compound	method	remark	result
gas-phase reaction Ga(NiPr2)3 → Ga(NiPr2)2 + NiPr2	r2SCAN-D4//PBE0-D3(BJ)	not checked against measurements	ΔH_diss(298 K) of the bond 250.3 kJ/mol
gas-phase reaction CCl4 → CCl3 + Cl	ωB97M-V//PBE0-D3(BJ)	-	ΔH_diss(298 K) of the bond 286.8 kJ/mol; Gibbs free energy change of the reaction at 298 K and 1 bar 240 kJ/mol; Gibbs free energy change of the reaction at 500 K and 1 bar 208 kJ/mol; Gibbs free energy change of the reaction at 700 K and 1 bar 176 kJ/mol
the gas-phase reaction GaH → Ga + H	PBE0-D3(BJ)	not checked against measurements	ΔH_diss(298 K) of the bond 262.9 kJ/mol; ΔrS(298 K, 1 bar) 84 J/(mol K)
the gas-phase reaction BiEt3 → BiEt2 + Et	PBE0-D3(BJ)	not checked against measurements	ΔH_diss(298 K) of the bond 193.5 kJ/mol; ΔrS(298 K, 1 bar) 195 J/(mol K)